First-principles data

Compound; Method; Mo-C distance (new bond, first product) [Å]; First-product Mayer bond order for the newly created Mo–C bond; First product's Hirshfeld charge on molybdenum [e]; r(Al–Cl) for the bond formed in the second product [Å]; Mayer bond order (MBO) of the newly formed Al–Cl bond in the second product; Charge on the aluminum centre in the second product by Hirshfeld partitioning [e]
metathesis reaction Mo(CH3)Cl3 + Al(CH3)3 → Mo(CH3)2Cl2 + Al(CH3)2Cl in the gas phase; ωB97X-D3(BJ); 2.07; 1.11; 0.64; 2.11; 1.14; 0.58